When HfO$_2$ with an O vacancy on a threefold site next to Ti and Al (Δμ(O) = −1.7 eV) is calculated with VASP (HSE06 single points, Freysoldt) (remark: Fermi level 2 eV below the conduction edge), the energy of formation is 3.38 eV.